Calculated properties

[PBEsol] Al2TeSe, 2D slab: E_form = -0.46 eV atom⁻¹
[PBEsol] GaSb, (110) face, 17.3 Å film: calculated smallest valence-to-conduction band gap at the same k-point = 0.527 eV [measured: bulk GaSb (ZnS type, F-43m): band gap = 0.7 eV (298 K)]
[PBE+D3(BJ)] WMoTe4 [Pmn21], sheet, 1 layer: cleaving energy = 0.57 J/m2
[PW91] Ni3Sn2Sb2 [C2/m], (110) surface, 11.4 Å film: surface energy = 0.93 J/m2
[PBE] PbSnSeTe [R3m] (remark: doubtful: the gap is so narrow that the bands may be crossed or inverted): calculated smallest valence-to-conduction band gap at the same k-point = 0.106 eV
[PBE] La2Cu2In [P4/mbm], (101) face, 3.5 Å film: vacuum work function = 2.94 eV
[PET-OMAD-S (machine-learned potential)] TiNbC2 [R-3m], (11-20) face, 6.2 Å film: surface energy = 3.63 J/m2
[LDA] CaHF [F-43m], substitutional La impurity at the Ca site, 1 in 8: net spin magnetisation per cell = 0.995 Bohr magnetons, maximum spin magnetic moment on a single atom = 0.123 Bohr magnetons